Computed values

Cs2Ag2ZrSe4 (P1) was studied in HLE17, where its computed energy gap equals 1.20 eV. Within SevenNet-0 (machine-learned potential), NbPtAg$_3$Pd (No. 1) is found to have a compression modulus of 153 GPa.